First-principles data

According to LAK on r2SCAN geometries, an H atom (neighbours Zn at 1.70 Å (which has 4 O), In at 1.82 Å (4 O); nearest O at 2.44 and 2.82 Å) at an O vacancy holding one H (charge 0; as H on metal; the missing O was bonded to 2 In, 1 Ga and 1 Zn; nearest metals In at 1.6 Å, Ga at 2.3 Å, Zn at 2.3 Å, In at 2.4 Å and Ga at 3.4 Å) in amorphous InGaZnO4 generated with a cooling rate of 3 K/ps (remark: a learned potential made the glass; it may ionize in a larger cell; this form is never the stable one in HSE06) has a net s spin on the atom (in its PAW sphere) of 0.026 electrons.